Simulation summary

The reaction [CH3S]* + HfCl4 → Cl* + [CH3S]HfCl3 at a full inhibitor layer of methanethiol (bound by MeSH + OH* → CH3S* + H2O; 3.3 per nm²) on a-HfO₂ with a surface OH coverage of 6.7 per nm² (1.19 nm² cell, gas at 10 Pa) was studied in transition-state theory on rev-vdW-DF2//r2SCAN+rVV10 (remark: not checked against measurements; from a constrained structure, not a true saddle; in the adsorbed product the ligand only bridges to the surface; one patch of a glass that a learned potential made; the constraint may raise the top; the products lie above the transition state; with estimated vibrations), where its log10 of the net rate per site in s⁻¹, ignoring competing reactions (150 °C) equals 1.2, its log10 of the net rate per site in s⁻¹, ignoring competing reactions (250 °C) equals 1.4 and its log10 of the net rate per site in s⁻¹, ignoring competing reactions (350 °C) equals 1.1.

The reaction HfCp(NMe2)3 → C11H22HfN3* + H* (by C-H scission; HfCp(NMe2)3 = (cyclopentadienyl)tris(dimethylamido)hafnium) at a full inhibitor layer of butyl(dimethylamino)dimethylsilane (bound by SiMe2(nBu)(NMe2) → SiC8H20N* + ½ H2; 1.9 per nm²), less one molecule per cell, on bare ruthenium(0001) (1.57 nm² cell, gas at 10 Pa) was studied in transition-state theory on r2SCAN+rVV10 (remark: not checked against measurements; an unconfirmed saddle; assumes that the H is carried off; the inhibitors move aside, over an unknown barrier; with estimated vibrations), where its log10 of the net rate per site in s⁻¹, ignoring competing reactions (150 °C) equals 4.1, its log10 of the net rate per site in s⁻¹, ignoring competing reactions (250 °C) equals 4.1 and its log10 of the net rate per site in s⁻¹, ignoring competing reactions (350 °C) equals 4.0.

Within transition-state theory on HSE06-D3(BJ)//r2SCAN+rVV10, the reaction O-H* + HfCl4 → O-HfCl3* + HCl at a full inhibitor layer of octylphosphonic acid (bound by OctPO3H2 + OH* → PC8H18O3* + H2O; 4.1 per nm²), less one molecule per cell, on a-SiO₂ with a surface OH coverage of 4.1 per nm² (1.45 nm² cell, gas at 10 Pa) (remark: not checked against measurements; from a constrained structure, not a true saddle; one patch of a glass that a learned potential made; the reference layer relaxed to a lower form; the slab has a lower form; the top may be a constrained point on the way into the layer; with estimated vibrations) is found to have a log10 of the net rate per site in s⁻¹, ignoring competing reactions (150 °C) of 2.6, a log10 of the net rate per site in s⁻¹, ignoring competing reactions (250 °C) of 2.0 and a log10 of the net rate per site in s⁻¹, ignoring competing reactions (350 °C) of 1.6.

Within transition-state theory on optB88-vdW//r2SCAN+rVV10, the reaction Mo(C6H6)2 → C12H11Mo* + H* (by C-H scission) at a full inhibitor layer of aniline (bound by aniline → C6H6N* + ½ H2; 2.7 per nm²), less one molecule per cell, on bare tungsten(110) (1.48 nm² cell, gas at 10 Pa) (remark: not checked against measurements; a by-product's leaving isn't counted; a spectator ligand has slipped on or left its metal; a structure isn't fully relaxed; an unconfirmed saddle; other bonds change too; with estimated vibrations) is found to have a log10 of the net rate per site in s⁻¹, ignoring competing reactions (150 °C) of 4.2, a log10 of the net rate per site in s⁻¹, ignoring competing reactions (250 °C) of 4.2 and a log10 of the net rate per site in s⁻¹, ignoring competing reactions (350 °C) of 4.1.

The reaction [C4H9S]* + CoCp(CO)2 → C5H5* + [C4H9S]Co(CO)2 (CoCp(CO)2 = dicarbonyl(cyclopentadienyl)cobalt) at a full inhibitor layer of butanethiol (bound by BuSH → C4H9S* + ½ H2; 6.1 per nm²) on bare copper(111) (1.48 nm² cell, gas at 10 Pa) was studied in transition-state theory on rev-vdW-DF2//r2SCAN+rVV10 (remark: not checked against measurements; an inhibitor lifts off the surface, over an unknown barrier; from a constrained structure, not a true saddle; its electronic state is in doubt; the final products' energy is unknown; with estimated vibrations), where its log10 of the net rate per site in s⁻¹, ignoring competing reactions (150 °C) equals -41.1, its log10 of the net rate per site in s⁻¹, ignoring competing reactions (250 °C) equals -33.4 and its log10 of the net rate per site in s⁻¹, ignoring competing reactions (350 °C) equals -28.1.

The reaction Mo(CO)6 → Mo(CO)5* + CO* at a full inhibitor layer of hexafluoroacetylacetone (enol) (bound by Hhfac → C5HO2F6* + ½ H2; 2.8 per nm²) on bare TiN(100) (1.78 nm² cell, gas at 10 Pa) was studied in transition-state theory on r2SCAN+rVV10 (remark: not checked against measurements; from a constrained structure, not a true saddle; its electronic state is in doubt; the final products' energy is unknown; with estimated vibrations), where its log10 of the net rate per site in s⁻¹, ignoring competing reactions (150 °C) equals -53.0, its log10 of the net rate per site in s⁻¹, ignoring competing reactions (250 °C) equals -43.3 and its log10 of the net rate per site in s⁻¹, ignoring competing reactions (350 °C) equals -36.6.